Calculated properties

AgIr2Mg3Y3 (space group P-62m, No. 189) by r²SCAN → lightness (L*) 81, a* -2, CIELAB b* 0.00, C*_ab 2
PtGd (space group Pnma, No. 62) by r²SCAN → lightness (L*) 72, a* 0.00, CIELAB b* -4, C*_ab 4